crystal; system; method; remark; result
Sb2Te3; recoiling Te atom, tetradymite structure, bonded to 3 Sb, 140-atom cell at 0 K, at r2SCAN+rVV10's lattice, kicked along [0.93 -1 0.07 -0.01], 36° from pointing at a bonded neighbour, on a line that passes 1.8 Å from the Sb atom 2.4 Å ahead, one trajectory after a recoil of 8.29 eV; r2SCAN molecular dynamics; -; "PKA displacement at t = 8.04 fs 0.28 Å; PKA displacement at t = 11.25 fs 0.40 Å; PKA displacement at t = 17.79 fs 0.62 Å; PKA displacement at t = 24.63 fs 0.84 Å; PKA displacement at t = 36.03 fs 1.17 Å; PKA displacement at t = 54.51 fs 1.58 Å"
Si2N2O; O primary knock-on atom (PKA), sinoite (c < b < a), bonded to 2 Si, 200-atom model, 0 K, kick ~3° from [001], 79° from aiming at a bonded neighbour, trajectory line 0.2 Å from the O atom 4.8 Å ahead, 17.2 eV knock-on, one trajectory; r2SCAN molecular dynamics; may be off, as a trajectory didn't conserve energy well; "PKA displacement at t = 3.12 fs 0.45 Å; PKA displacement at t = 3.91 fs 0.56 Å; PKA displacement at t = 5.48 fs 0.78 Å; PKA displacement at t = 8.71 fs 1.20 Å; PKA displacement at t = 12.22 fs 1.59 Å; PKA displacement at t = 18.81 fs 2.14 Å"
InGaZnO4; O primary knock-on atom (PKA), layered Ga/Zn-ordered structure (b < a < c), PKA bonded to 2 Ga and 2 Zn, 182-atom supercell, 0 K, recoil about 3° off a bond axis, directed away from that neighbour, 62° from aiming at any bonded neighbour, 102° from the c axis, passing 1.0 Å from the O atom 4.2 Å ahead, one trajectory after a 15.7 eV recoil; r2SCAN molecular dynamics; may be off, as a trajectory didn't conserve energy well; "PKA displacement at t = 313.59 fs 3.55 Å; PKA displacement at t = 467.34 fs 3.83 Å"